First-principles data

compound, system, method, remark, result
Co(0001) whose terrace holds 1.2 F atoms per nm², "etch step *CoF + *F → CoF2(g) (the Co is an adatom, and takes F from the terrace), simulation cell with a 0.84 nm² cross-section parallel to the surface", r2SCAN+rVV10, not checked against measurements; the initial surface has a lower form, reaction energy (to the adsorbed product in its lowest form found) 0.08 eV
the gas-phase abstraction ScCp2Cl + CH3 → ScCp2 + CH3Cl, -, PBE0-D3(BJ)//ωB97X-D3(BJ), the same calculation in ωB97M-V missed its lab check on activation energies; the saddle lies below the separated products, "activation enthalpy at 298 K (from separated reactants, doublet path) 86.4 kJ/mol"
low-cristobalite SiO2(101) carrying 4.9 single silanol (≡Si–OH) sites per nm², "etch step (*CH2)SiF3 + H2O(g) → *CH3 + SiF3(OH)(g) (H2O breaking the last Si-C back bond), computational cell spanning 1.63 nm² in the surface plane", HSE06-D3(BJ)//r2SCAN+rVV10, -, "computed gap of the thin slab with its surface states (before the step) 7.75 eV; highest occupied level of the slab (before the step, relative to vacuum) -9.19 eV; lowest unoccupied level of the slab (before the step, relative to vacuum) -1.44 eV; computed gap of the thin slab with its surface states (at the transition state) 6.73 eV; computed gap of the thin slab with its surface states (after the step, with any gaseous product gone) 7.42 eV; highest occupied level of the slab (after the step, with any gaseous product gone, relative to vacuum) -8.66 eV"
reaction Mo((CH3)3CNH)((CH3)3CN)N* + H* → Mo((CH3)3CN)N* + (CH3)3CNH2* on Mo/N-terminated β-Mo2N(001), -, harmonic transition-state theory on r2SCAN+rVV10//rev-vdW-DF2, "the same calculation in rev-vdW-DF2 missed its lab check on barriers; the barrier may be far too high, as the path may not begin at the reactant's lowest pose; only an estimate, as no saddle converged", "log10 of the forward rate constant in s⁻¹ (200 °C, per site at unit coverages) -7.1; log10 of the forward rate constant in s⁻¹ (300 °C, per site at unit coverages) -3.3; log10 of the forward rate constant in s⁻¹ (400 °C, per site at unit coverages) -0.6"